We ran LC-ωPBE-D3(BJ)/SMD//B3LYP-D4 on Si–O bond scission in SiF3-OSiH3, a molecular model of SiO2, via acidic hydrolysis with H3O⁺ in water (6 additional explicit water molecules, 1 M etchant, associative mechanism) (remark: this method missed its lab check; probably too high, as the hydronium must stay beside the bond) and found that its Gibbs free energy change from the separated reactants to the product complex at 25 °C is 32.0 kJ mol⁻¹. When aqueous In-O scission with the HF/H3O⁺ pair as the etchant (InF2(H2O)-OIn(OH)2(H2O) cluster for In2O3) (3 extra explicit H2O, [preassociated etchant] = 1 M, via initial coordination of the entering group to the metal) is calculated with PBE0-D3(BJ)/SMD//B3LYP-D4 (remark: this method missed its lab check; includes the metal's uptake of water; the metal may hold too few waters; forms with a further bridge, which can be much lower, were left out), the Gibbs free energy change from the separated reactants to the product complex at 25 °C is -104.7 kJ mol⁻¹. When the aqueous cleavage of the Si-O bond of Si(OH)F2-OSiH3 (a cluster model of SiO2) by acetic acid (3 further explicit waters, etchant at 1 mol/L, associative path) is calculated with LC-ωPBE-D3(BJ)/SMD//B3LYP-D4 (remark: this method missed its lab check), the Gibbs free energy change from the separated reactants to the product complex at 25 °C is 42.3 kJ mol⁻¹. We ran ωB97M-V/C-PCM//B3LYP-D4 on the aqueous SiH2(GeH3)-GeH3 + OH⁻ reaction (Si–Ge cleavage, SiGe cluster model) (no additional explicit waters, 1 M etchant, associative pathway) (remark: this method missed its lab check; with so few waters the separated reactants lie too high, so the etchant seems too reactive) and found that its Gibbs free energy change from the separated reactants to the product complex at 25 °C is -99.9 kJ mol⁻¹.